Computed values

| crystal | space group | theory | static birefringence Δn (IPA) | index of refraction n(λ → ∞) at the independent-particle level |
|---|---|---|---|---|
| W15Te6Se10S14 | P3 | r²SCAN with independent particles and HSE06's gap, at long wavelengths | 0.670 | 3.63 |
| Ga2CsSbTe2 | P-4m2 | r²SCAN+rVV10 with independent particles and HSE06's gap, at long wavelengths | 0.081 | 2.89 |
| NbZnMgLaN4 | I-4 | r²SCAN with independent particles and HSE06's gap, at long wavelengths | 0.068 | 2.58 |
| V4Nb2O9 | P-3c1 | r²SCAN+U with independent particles and r²SCAN+U's gap, at long wavelengths | 0.239 | 3.06 |